{"compound": "amorphous SiO2 with 4.1 OH/nm²", "system": "dimethylbis(methylcyclopentadienyl)hafnium adsorbed on a full inhibitor layer of acetic acid (bound by AcOH + OH* → C2H3O2* + H2O; 3.4 per nm²), 1.45 nm² cell", "method": "transition-state theory on r2SCAN+rVV10", "remark": "not checked against measurements; one patch of a glass that a learned potential made; the slab has a lower form; with estimated vibrations", "Arrhenius activation energy E_a,des for desorption of the intact molecule, T = 250 °C [eV]": 0.76, "log10 of the prefactor of molecular desorption in s⁻¹ at 250 °C": 18.4, "log10 of the molecular desorption rate constant in s⁻¹ at 150 °C": 9.3, "log10 of the molecular desorption rate constant in s⁻¹ at 250 °C": 11.0, "log10 of the molecular desorption rate constant in s⁻¹ at 350 °C": 12.2}